Compound	Space group	System	Method	Remark	Result
Li2La2Si3	Cmcm	-	r2SCAN + spin-orbit coupling	The undoped crystal's own electrons and holes change the coefficient by 10 μV/K or more up to 10²⁰ per cm³ at 300 K, up to 10²¹ at 600 K and up to 10²¹ at 900 K, and the second set's often at heavier doping and lower temperature too. Those values, of which some even have their sign reversed, hang on the overlap, and on giving electrons and holes the same relaxation time. r2SCAN can close a real gap	intrinsic Seebeck coefficient at 300 K -14 uV/K
tetragonal Ir2NpB2C	I4/mmm, No. 139	-	r²SCAN	-	electric field gradient Vzz at Ir 41.8 ×10²¹ V/m²; asymmetry parameter of the electric field gradient at Ir 0.01; modulus of the iridium nuclear quadrupole coupling e²Qq/h 824 MHz; maximum iridium nuclear quadrupole resonance (NQR) frequency 412 MHz; electric field gradient Vzz at B -1.16 ×10²¹ V/m²
Cu2MnGeTe2S2	C2	-	r²SCAN	-	u_rms(Cu) along a at 298 K 0.128 angstrom; √⟨u_b²⟩ of Cu at 298 K 0.130 angstrom; root-mean-square displacement of copper along the c axis at 298 K 0.130 angstrom; u_rms(Mn) along a at 298 K 0.130 angstrom; √⟨u_b²⟩ of Mn at 298 K 0.118 angstrom; root-mean-square displacement of manganese along the c axis at 298 K 0.113 angstrom
K2CePuO6	Fm-3m	-	r2SCAN shifted to the HSE06 gap	-	ideal solar cell efficiency for a 0.5 μm thick absorber with direct absorption only 6.6 %
monoclinic Zn2Au2Ag	C2/m, No. 12	-	r²SCAN	-	electric field gradient Vzz at Au -6.19 ×10²¹ V/m²; asymmetry parameter of the electric field gradient at Au 0.66; modulus of the gold nuclear quadrupole coupling e²Qq/h 81.8 MHz; maximum gold nuclear quadrupole resonance (NQR) frequency 43.8 MHz
DyOs2Si2	I4/mmm	189Os Mössbauer spectrum	r²SCAN	-	eQV_zz(Os) 12.75 mm/s; electric field gradient Vzz at Os 17.9 ×10²¹ V/m²; asymmetry parameter of the electric field gradient at Os 0.00
orthorhombic AlAu2La	Pnma, No. 62	Mössbauer hyperfine parameters of 197Au	r²SCAN	-	gold quadrupole splitting Δ -2.26 mm/s; electric field gradient Vzz at Au -19.7 ×10²¹ V/m²; asymmetry parameter of the electric field gradient at Au 0.72
orthorhombic Rh3Fe3V2	Pmmm, No. 47	-	r²SCAN	-	universal anisotropy index A^U 0.86
monoclinic ZnIrNi	C2/m, No. 12	-	r²SCAN	-	electric field gradient Vzz at Ir -3.45 ×10²¹ V/m²; asymmetry parameter of the electric field gradient at Ir 0.84; modulus of the iridium nuclear quadrupole coupling e²Qq/h 68.0 MHz; maximum iridium nuclear quadrupole resonance (NQR) frequency 37.8 MHz
orthorhombic Cu3Bi6S10I	Pnma, No. 62	on the r2SCAN structure	G₀W₀@HSE06	-	theoretical smallest direct gap 1.47 eV
Mo3CrRh4	I4/mmm	-	r2SCAN + spin-orbit coupling	-	orbital moment of Cr for c-axis magnetisation -0.011 μ_B; Cr orbital moment for magnetization along [110] -0.001 μ_B
hexagonal Sn2Zn3PtNi	P63/mmc, No. 194	-	r²SCAN	-	electric field gradient Vzz at Pt -7.33 ×10²¹ V/m²; asymmetry parameter of the electric field gradient at Pt 0.00